Calculations on the LuSi/SiGe (001) metal-semiconductor junction with r2SCAN yield an interface energy of 0.872 J/m^2.
With r2SCAN, we obtain for YHfZr7Al3 (P21/m) a ΔEf of -0.2 eV atom⁻¹.
With r2SCAN+rVV10, we obtain for MAX-phase V₂GaC (0001) grown on orthorhombic MgSiN₂ (010) (remark: this method failed a lab check: work of separation) an interface separation energy of 2.97 J/m^2.
Calculations on a film of cubic antiperovskite Ca₃PN (100) on tetragonal Ca₄As₂O (001), lattice match 2 with r2SCAN+rVV10 with HSE06 band edges yield an Ev(film) - Ev(substrate) of 1.23 eV and an Ec(film) - Ec(substrate) of 0.984 eV.
Calculations on YHf8Al3 (P4/mmm) (partner: MgO(001)) with r2SCAN yield a work of adhesion to MgO(001) (r2SCAN) of 1.86 J/m^2.
Calculations on R-3m PdCoO2(0001) on P42/mnm Bi2MgO6(101) with r2SCAN+rVV10 with HSE06 band edges (remark: this method failed a lab check: a barrier's change between two metals on one substrate) yield an electron barrier height of -0.542 eV and a hole barrier height of 1.61 eV.
With HSE06+SOC, we obtain for the junction between In₀.₁₈₇₅Al₀.₀₆₂₅Ga₀.₇₅N and AlN on a (0001) Al₀.₃₁₂₅Ga₀.₆₈₇₅N substrate an Ec(second layer) - Ec(first layer) of 1.83 eV, a theoretical energy gap of the first layer of 2.65 eV and a theoretical energy gap of the second layer of 5.25 eV.
Calculations on CsCl-type TbZn (100) grown on cubic CaS (100) with r2SCAN+rVV10 yield a shortest interfacial contact distance of 2.84 Å and a dipole-induced potential shift at the interface of 0.764 eV.
With r2SCAN+rVV10, we obtain for Im-3m Mo(110) on I41/amd YPO4(100), fit 2 a shortest interfacial contact distance of 2.18 Å and a dipole-induced potential shift at the interface of 0.452 eV.
Calculations on cubic Ir (100) grown on orthorhombic Sb₂S₃ (100) with r2SCAN+rVV10 yield a shortest interfacial contact distance of 2.25 Å and a dipole-induced potential shift at the interface of 0.753 eV.
Calculations on cubic BaF₂ (111) grown on trigonal SrMg₂As₂ (0001), lattice match 2 with r2SCAN+rVV10 yield an interface separation energy of 0.633 J/m^2, a shortest interfacial contact distance of 1.90 Å and a dipole-induced potential shift at the interface of -1.27 eV.
With r2SCAN+rVV10, we obtain for rhombohedral Sb₂Te₃ (0001) grown on rhombohedral GeSb₂Te₄ (0001) an interface separation energy of 0.339 J/m^2, a shortest interfacial contact distance of 3.90 Å and a dipole-induced potential shift at the interface of 0.00723 eV.